Compound; System; Theory; Remark; Metastable (−4/−3) thermodynamic transition level above the valence band edge [eV]
baddeleyite-type HfO2; defect pair of a Sn atom occupying a Hf lattice site and a Sr atom occupying a Hf lattice site; r²SCAN; some electrons of Sn_Hf–Sr_Hf(-4) may be the host's own; 3.88